Calculations on substitutional N at the O site in amorphous InGaZnO₄ quenched at 270 K/ps (where the host O had bonds of 1.88, 2.08, 2.28 and 2.36 Å to Ga, In, Zn and In, respectively) with r2SCAN (remark: a learned potential made the glass; not checked against measurements, and a related check on crystals missed; one site in one model; includes a lasting rearrangement of the glass) yield a (+1/-1) defect level above the top of the valence band of 0.50 eV.
Calculations on a fluorine dopant on an arsenic site in CuAu-I Ga₀.₅Al₀.₅As (ordered alloy) with r²SCAN with HSE06 band edges yield a (+2/0) defect level above the top of the valence band of 0.66 eV, a (+2/0) defect level below the bottom of the conduction band of 1.18 eV, a (0/-2) defect level above the top of the valence band of 1.48 eV and a (0/-2) defect level below the bottom of the conduction band of 0.36 eV.
Calculations on C on O's site in free-standing monolayer SnO with r²SCAN+rVV10+SOC (remark: such values missed their lab check) yield a (+2/+1) defect level above the top of the valence band of 0.24 eV, a (+2/+1) defect level below the bottom of the conduction band of 3.17 eV, a vacuum-aligned ε(+2/+1) of -5.62 eV, a (+1/0) defect level above the top of the valence band of 0.76 eV, a (+1/0) defect level below the bottom of the conduction band of 2.65 eV and a vacuum-aligned ε(+1/0) of -5.10 eV.
Calculations on an antimony dopant on an indium site in bixbyite In₂O₃ [Ia3̄, #206] (at the 8a Wyckoff position with 6 O nearest neighbours, average distance 2.18 Å) with r²SCAN with HSE06 band edges + a hydrogenic model with r²SCAN's band mass (remark: the host's gap may be too narrow) yield a (+2/+1) defect level above the top of the valence band of 2.50 eV, a (+2/+1) defect level below the bottom of the conduction band of 0.10 eV, a (+1/0) defect level above the top of the valence band of 2.58 eV and a (+1/0) defect level below the bottom of the conduction band of 0.03 eV.
Calculations on a barium dopant on a tungsten site in 2H-WSe₂ with G₀W₀@r²SCAN + r²SCAN+rVV10 relaxation energies (remark: not converged with the cell's size; not checked against measurements) yield a (0/-1) defect level above the top of the valence band of 0.39 eV and a (-1/-2) defect level above the top of the valence band of 1.03 eV.
Calculations on a phosphorus dopant on an oxygen site in ordered Hf₀.₅Zr₀.₅O₂ [Cmmm, #65] (4g site, 1 × Hf + 2 × Zr at avg. 2.10 Å) with DD-RSH-CAM (remark: this method missed its lab check) yield a (+3/-1) defect level above the top of the valence band of 4.04 eV and a (+3/-1) defect level below the bottom of the conduction band of 2.41 eV.
With DD-PBE0 on r²SCAN geometries, we obtain for H-free amorphous silicon oxycarbide (9% C) with one extra Mo atom (most stable site in each amorphous cell, cell-averaged) (remark: not checked against measurements; the glass is a bond-switching model) a (+3/+2) defect level above the top of the valence band of 1.21 eV, a (+2/+1) defect level above the top of the valence band of 3.49 eV and a (+1/0) defect level above the top of the valence band of 3.76 eV.
With r²SCAN with HSE06 band edges, we obtain for fluorine at an interstitial site in α-Al₂O₃ [R3̄c, #167] (remark: a lower state may be missing; an unsure finite-size correction; the carriers may be the host's own; a charge may not be stable; the host's gap may be too narrow; the carriers probably lie mostly on the host's atoms) a (+3/+2) defect level above the top of the valence band of 0.56 eV and a (+3/+2) defect level below the bottom of the conduction band of 7.55 eV.